Simulation summary

Mn diffusion along the Σ9 (111)/(-1-15)[1-10] asymmetric tilt grain boundary in fcc Cu | RPBE (remark: the same calculation in r2SCAN missed its lab check; metastable, as the host can rebuild around the defect) | energy of substitutional Mn paired with an Cu-site vacancy, relative to the lowest-energy Mn state there: 0.65 eV | relative energy of the Mn interstitial or interstitialcy, referenced to the most stable Mn state there: 0.96 eV